First-principles data

When substitutional Ca on the Sn site in 1T-SnSe₂ (P-3m1, No. 164) (site fraction 1/9) is calculated with r²SCAN+D3(BJ), the lattice constant a is 3.892 Å, the lattice constant c is 5.910 Å, the mean distance between the dopant and its 6 nearest neighbours is 2.862 Å and the change in cell volume per atom is -1.710 %.
We ran HISS on NiAs-type CoS (P63/mmc) and found that its near-Fermi-level density of states (DOS, window half-width ≈ 0.2 eV) is 0.332 states/eV per atom and its average Fermi velocity is 5.936 10⁵ m/s.
We ran AM05 on substitutional Cu on the Au site in AuLiP₂ (Cc, No. 9) (site fraction 1/10) (remark: doubtful: it includes the strain energy of another functional's geometry) and found that its substitution energy E_sub is 0.6 eV.
When the (10-10) surface of Ni3Sn (P63/mmc) (9.1 Å film) is calculated with WC (remark: doubtful: it includes the strain energy of another functional's geometry), the surface formation energy is 1.7 J/m2.
When substitutional Zn on the Ag site in CuAgHf₂ (P4mm, No. 99) (site fraction 1/8) is calculated with DFT-r2SCAN, the lattice constant a is 3.330 Å, the lattice constant c is 6.475 Å, the mean distance between the dopant and its 9 nearest neighbours is 2.783 Å and the change in cell volume per atom is -0.409 %.
We ran DFT-r2SCAN on the (10-10) surface of Fe4Co (P-3m1) (4.2 Å film) (remark: doubtful) and found that its surface formation energy is 0.7 J/m2.
We ran DFT-r2SCAN on AuIrVNb₅ (Pmm2, No. 25) and found that its average volume per atom is 17 Å³ per atom.
We ran DFT (LDA) on InMnTi₂ (P4/mmm, No. 123) (remark: doubtful: it includes the strain energy of another functional's geometry) and found that its formation enthalpy is -0.3 eV per atom.